At the DFT (PBEsol) level, Ga₂In₃P₅(100) (C2, #5) (film thickness 18.0 Å) shows a computed bandgap energy of 1.12 eV. According to hybrid DFT (HSE06), SnCdAg₂Te₄ (Fmm2, #42) has a computed bandgap energy of 0.58 eV. According to DFT (LDA), PbCO₂Cl(110) (C2/m, #12) (film thickness 12.4 Å) has a computed bandgap energy of 2.99 eV. At the DFT (PBEsol) level, B₃AlNP₃ (Amm2, #38) shows a computed bandgap energy of 0.23 eV. At the hybrid DFT (HSE06) level, ruthenium monoboride(110) (I4₁md, #109) (film thickness 4.0 Å) shows a computed bandgap energy of 0.17 eV. At the DFT (PBEsol) level, Au₈Rh(001) (I4/mmm, #139) (film thickness 8.1 Å) shows a computed bandgap energy of 0.00 eV. According to DFT (PBEsol), the (010) surface of LaN2 (C2/c) (6.1 Å film) has a computed bandgap energy of 0.00 eV. At the r2SCAN+rVV10 level, Sn2AsTe (R3m) shows a computed bandgap energy of 0.00 eV. At the hybrid DFT (HSE06) level, CdBa (Pm-3m, #221) shows a computed bandgap energy of 0.00 eV. At the N12 level, Cu₂CaSrP₂(11-20) (P-3m1, #164) (film thickness 4.0 Å) shows a computed bandgap energy of 1.03 eV. At the hybrid DFT (HSE06) level, PdNbSi(110) (Pnma, #62) (film thickness 9.7 Å) shows a computed bandgap energy of 0.00 eV. According to hybrid DFT (HSE06), Pd₂Ba₃Ge₄ (C2/m, #12) has a computed bandgap energy of 0.00 eV. At the hybrid DFT (HSE06) level, Ga₂Au₂ScY (P-3m1, #164) shows a computed bandgap energy of 0.00 eV. At the HISS level, W₈V(100) (I4/mmm, #139) (film thickness 14.1 Å) shows a computed bandgap energy of 0.00 eV. At the DFT (r2SCAN) level, Cu₂Ag₅ (R-3m, #166) shows a computed bandgap energy of 0.00 eV. At the DFT (PBEsol) level, Li₂MgSiSe₃S (Cm, #8) shows a computed bandgap energy of 2.35 eV.